DFT results

| compound | system | theory | remark | free energy of reaction (each gas at 1 bar, 25 °C) [eV] | free energy of reaction (each gas at 1 bar, 400 °C) [eV] | free energy of reaction (each gas at 1 bar, 900 °C) [eV] |
|---|---|---|---|---|---|---|
| non-crystalline SiC hydrogenated to 42 at.% H (cell formula Si₄₀C₄₄H₆₀) | reaction Si-C + HBr → Si-Br + H-C of one molecule with one Si-C bond, at one 1.88 Å bond picked as typical, with the attacked Si bonded to 3 C and 1 Si, and the leaving C to 2 H and 2 Si at angles of 101°, 113° and 116° to the bond | r2SCAN+rVV10 | this method missed its lab check on reaction energies; the glass is a bond-switching model | 0.88 | 1.44 | 2.16 |